Calculated properties

Q: What does HSE06 give for ZrTi3Co2Ni2Ge4 (Pm) (at 6 GPa)?
A: The N(E) within ~0.4 eV of EF is 0.437 states/eV per atom.

Task: estimate the r2SCAN result for V2CrMo3Mn6 (I4mm).
Answer: N(E) within ~0.4 eV of EF 0.979 states/eV per atom

Q: What does WC give for HfV3Co4Si4 (Pm)?
A: The N(E) within ~0.4 eV of EF is 0.775 states/eV per atom.

Q: What does LDA give for TaSn4S6Se4 (P3m1)?
A: The N(E) within ~0.4 eV of EF is 0.189 states/eV per atom.

Task: estimate the PBEsol result for SrLi2Y3S6 (C2/m).
Answer: N(E) within ~0.4 eV of EF 0.224 states/eV per atom, polycrystalline shear modulus in the Voigt-Reuss-Hill approximation 36.91 GPa, isotropic Young's modulus in the Voigt–Reuss–Hill (VRH) scheme 91.63 GPa, isotropic Poisson ratio (VRH) 0.241, longitudinal wave velocity of the polycrystalline aggregate 5.433 km s⁻¹ and polycrystalline transverse sound velocity 3.173 km s⁻¹

Task: estimate the r2SCAN+SOC result for UFe2Ge2 (I4/mmm) (remark: doubtful).
Answer: N(E) within ~0.4 eV of EF 0.883 states/eV per atom, maximum site-projected spin moment 2.275 μB and largest absolute orbital contribution to an atom's magnetic moment 1.129 μB

Q: What does LDA give for In3NAs2 (P3m1) (at 2 GPa)?
A: The N(E) within ~0.4 eV of EF is 0.123 states/eV per atom.

Task: estimate the PBEsol result for MgAgZn2Te4 (Ama2) (on the lattice of MgAgZn2Se4).
Answer: N(E) within ~0.4 eV of EF 0.273 states/eV per atom, polycrystalline shear modulus in the Voigt-Reuss-Hill approximation 17.45 GPa, isotropic Young's modulus in the Voigt–Reuss–Hill (VRH) scheme 48.22 GPa, isotropic Poisson ratio (VRH) 0.381, longitudinal wave velocity of the polycrystalline aggregate 3.684 km s⁻¹ and polycrystalline transverse sound velocity 1.614 km s⁻¹

Task: estimate the rev-vdW-DF2 result for ZrTi3Se6Te2 (P3m1).
Answer: N(E) within ~0.4 eV of EF 0.413 states/eV per atom

Task: estimate the PBEsol result for Sn6GeC5 (P3m1).
Answer: N(E) within ~0.4 eV of EF 0.301 states/eV per atom

Task: estimate the PBEsol result for RuIr3O8 (Immm).
Answer: N(E) within ~0.4 eV of EF 0.468 states/eV per atom

Q: What does HSE06 give for Ti5NbCu6 (Immm)?
A: The N(E) within ~0.4 eV of EF is 0.696 states/eV per atom.

Q: What does r2SCAN give for NiSiP2 (Ima2)?
A: The N(E) within ~0.4 eV of EF is 0.463 states/eV per atom and the relative energy vs. P-4m2 ordering is 38.92 meV atom⁻¹.

Q: What does HSE06 give for MnNi4Au (P-1) (on the lattice of MnPd4Au)?
A: The N(E) within ~0.4 eV of EF is 0.327 states/eV per atom, the DOS spin polarization near EF is -14.53 % and the maximum site-projected spin moment is 4.540 μB.

Q: What does LAK give for ZrSn3S5Te3 (P3m1)?
A: The N(E) within ~0.4 eV of EF is 0.199 states/eV per atom.

Task: estimate the r2SCAN+D3(BJ) result for Nb4Mo2Si3Ge (Immm).
Answer: N(E) within ~0.4 eV of EF 0.575 states/eV per atom and relative energy vs. Amm2 ordering -0.901 meV atom⁻¹

Q: What does HISS give for Ba6NiAu (P-31c) (+1.5% shear strain between [1-100] and [0001])?
A: The N(E) within ~0.4 eV of EF is 0.761 states/eV per atom.

Q: What does SCAN give for TiPdGe (Pnma)?
A: The N(E) within ~0.4 eV of EF is 0.413 states/eV per atom.

Q: What does LDA give for Cr3AgS8 (C2/m)?
A: The N(E) within ~0.4 eV of EF is 0.426 states/eV per atom, the DOS spin polarization near EF is 8.63 % and the maximum site-projected spin moment is 2.528 μB.

Q: What does SCAN+rVV10 give for NbWZr2S8 (P3m1) (at 1 GPa)?
A: The N(E) within ~0.4 eV of EF is 0.316 states/eV per atom.

Task: estimate the r2SCAN result for V4MnMo3 (Im-3m).
Answer: N(E) within ~0.4 eV of EF 0.683 states/eV per atom

Q: What does PBEsol give for CoPt7Ge4 (Pm) (+2% biaxial strain in the (001) plane)?
A: The N(E) within ~0.4 eV of EF is 0.398 states/eV per atom, the E(ε) − E(0) is 6.661 meV atom⁻¹ and the ⟨σ∥⟩ (tension positive) is 3.657 GPa.

Task: estimate the r2SCAN result for V6WPd (Pmmm).
Answer: N(E) within ~0.4 eV of EF 0.833 states/eV per atom and relative energy vs. I4/mmm ordering -30.15 meV atom⁻¹

Task: estimate the PBEsol result for Mn3Se4 (P63/m) (spins alternating (0001) planes).
Answer: N(E) within ~0.4 eV of EF 0.600 states/eV per atom, maximum site-projected spin moment 3.053 μB and total energy relative to the ferromagnetically initialized calculation -90.66 meV per Mn atom

Task: estimate the OFR2 result for PdInF6 (P21/c).
Answer: N(E) within ~0.4 eV of EF 0.237 states/eV per atom

Q: What does PBEsol give for ScHf2Ru9 (R-3m) (on the lattice of ScHf2Fe9)?
A: The N(E) within ~0.4 eV of EF is 0.978 states/eV per atom.

Q: What does BEEF-vdW give for Ca2MgTl4Al2 (P-1) (P-1 order with 33% unlike pairs)?
A: The N(E) within ~0.4 eV of EF is 0.409 states/eV per atom.

Q: What does r2SCAN-L give for Cd6SnS3Se4 (Cm)?
A: The N(E) within ~0.4 eV of EF is 0.055 states/eV per atom.

Q: What does r2SCAN give for TiAlMo12 (P2/m)?
A: The N(E) within ~0.4 eV of EF is 0.596 states/eV per atom.

Q: What does LDA give for Ba3Au2Zn2P4 (P-3m1) (at 4 GPa)?
A: The N(E) within ~0.4 eV of EF is 0.161 states/eV per atom.

Q: What does r2SCAN give for Nb2Co3Zn2 (R-3m) (no spin)?
A: The N(E) within ~0.4 eV of EF is 0.589 states/eV per atom and the energy difference ΔE relative to the calculation started from ferromagnetic (FM) order is 91.76 meV per Co atom.

Q: What does HISS give for Sc3Ni2Cu (P-3m1)?
A: The N(E) within ~0.4 eV of EF is 0.505 states/eV per atom.